Simulation summary

With optB88-vdW//rev-vdW-DF2, we obtain for CH2CHC(O)CHCHCCH on Mo(110) (remark: the same calculation in rev-vdW-DF2 missed its lab check) an adsorption energy (negative if bound) of -6.94 eV and a formation energy (against CH4(g), H2O(g) and H2(g)) of 4.45 eV.
With rev-vdW-DF2, we obtain for the reaction SiBr3N(CH3)2* → SiBr2N(CH3)2* + Br* on Si-terminated TaSi2(10-12) (remark: this method missed its lab check) an activation barrier from the adsorbed reactant of 0.37 eV and an energy of the transition state relative to the gas-phase reactant of -0.43 eV.
With CCSD(T)//ωB97X-D3(BJ), we obtain for the reaction Re(NH2)(g) + e⁻ → Re(g) + NH2⁺(g) + 2e⁻ (remark: not checked against measurements) a thermochemical threshold energy at 0 K of 13.62 eV.
With r2SCAN+rVV10, we obtain for an N atom (in BCl2H5HfN3; bonded to 2 H, B and Hf) of the adsorbed product of the step Hf-N-H* + BCl3 → Hf-N-BCl2* + HCl (earlier: HfCl4 binds at N-H and loses Cl as HCl, then NH3 replaces the grafted group's Cl with NH2, releasing HCl (three times)) on NH2- and NH-covered beta-phase Si3N4(0001) (6.0 and 6.0 per nm², respectively) (surface coverage 0.67 nm⁻²) (remark: the product may have lower forms) a bond length N-H of 1.01 Å, a bond length N-B of 1.56 Å, a bond length N-Hf of 2.35 Å and a height above the adsorbate-free surface's top heavy atom of 2.6 Å.
Calculations on a surface Ti atom (bonded to 8 Si, and to I of the adsorbate; 0.1 Å above the adsorbate-free surface's top heavy atom; one of 2 alike) beside reacted SiH2I2 (split into SiH2 (on Si and Ti) and 2 × I (on Ti)) on pristine C54 TiSi2(001) (surface coverage 0.64 nm⁻²) with PBEsol ΔSCF on r2SCAN+rVV10 geometries (remark: its lab check passed, but had no case like this; the thin slab distorts; the surface is metastable, as it has a lower form; other products may be lower) yield a core-level Ti 2p3/2 binding-energy shift (relative to the substrate's own line) of 0.65 eV.
Calculations on solid Ta(NMe2)4Cl (molecular solid crystallizing in P21/c, primitive cell containing 4 formula units) with PBE0-D4//rev-vdW-DF2 (remark: the same calculation in rev-vdW-DF2 missed its lab check on differences between like compounds) yield a static sublimation energy (no vibrations) of 86.3 kJ/mol, a sublimation enthalpy at 298 K (estimated as the static energy minus 2RT) of 81.3 kJ/mol and a D4 dispersion part of the static sublimation energy of 88.9 kJ/mol.
With DD-PBE0 on HSE06 geometries, we obtain for an interstitial Fe atom in alpha-quartz silica [P3221] (charge +1, spin 3/2, about C2 symmetry, nucleus: O with 2 Si at 1.64 to 1.65 Å and 1 Fe at 2.11 Å, 2.11 Å from the atom with the most spin, mean of 2 alike) an isotropic ¹⁷O hyperfine coupling a of -6.67 MHz, an axial ¹⁷O hyperfine coupling b (A∥ = a + 2b) of -1.13 MHz, a quadrupole coupling eQVzz/h of ¹⁷O of -5.06 MHz and a net spin on the atom (in its Voronoi cell) of 0.021 electrons.
With r²SCAN, we obtain for an O atom (bonded to 2 In and 2 Zn at 2.01 to 2.13 Å) in amorphous In-Zn-O with In:Zn = 1:2 (pristine structure from quench run 1) (remark: such values missed their lab check; a learned potential made the glass) a quadrupole coupling C_Q of ¹⁷O of -3.50 MHz and a field-gradient asymmetry η of 0.62.
Calculations on gaseous CrBr2 with ωB97M-V//PBE0-D3(BJ) yield a ground-state spin multiplicity of 5.
With r2SCAN on HSE06 geometries, we obtain for a Ga vacancy defect next to a Sn dopant on a Ga site in IGZO (InGaZnO4) [P2/m] (Ga and Zn ordered in rows, charge -1, spin 1/2, about C1 symmetry, nucleus: O with 2 Ga at 1.88 to 2.21 Å and 2 Zn at 1.98 to 1.99 Å, 2.55 Å from the atom with the most spin) (remark: this charge is never the stable one; the sign means little, as η is near 1) a quadrupole coupling eQVzz/h of ¹⁷O of -3.10 MHz.
With PBEsol ΔSCF on r2SCAN+rVV10 geometries, we obtain for a surface O atom (bonded to H and Si, and to In of the adsorbate; donating an H bond to O; level with the adsorbate-free surface's top heavy atom) beside intact adsorbed InMe3 on OH/H-terminated Si(100)-(2×1) (one of each per dimer, all OH on the same side of the dimer row) (surface coverage 0.85 nm⁻²) (remark: its lab check passed, but had no case like this) a core-level O 1s binding energy (from the vacuum level of the adsorbate-free surface, calibrated to one measured line) of 536.76 eV.
Calculations on an interstitial Mg atom in zincblende gallium arsenide (defects of charge +2, ignoring scattering from mobile carriers) with r2SCAN + T-matrix and Boltzmann transport (remark: this method missed its lab check on dopants that give free carriers; the defect's scattering is probably a little low) yield a threshold defect concentration (lowering the lattice thermal conductivity at 300 K by 10%) of 2.1e+19 cm⁻³ and a threshold defect concentration (lowering the lattice thermal conductivity at 300 K by 50%) of 3.7e+20 cm⁻³.